hydroxyl-covered monoclinic HfO$_2$($\bar{1}$11) with OH densities of 2.3 nm⁻² (terminal) and 2.3 nm⁻² (bridging), C atom (in C10H14IrO4; bonded to O and 2 C; one of 4 alike) of the adsorbed product of the step O-H* + Ir(acac)3 → O-Ir(acac)2* + Hacac, coverage 0.76 per nm² / r2SCAN on r2SCAN+rVV10 geometries (remark: the product may have lower forms; less sure, as electrons probably drifted into a level that the hole pulls down) / Bader charge of C (with the core hole, counting its charge) -0.39 e / adsorbate's gain of Bader electrons with the core hole (which overstates the charge transfer) 0.21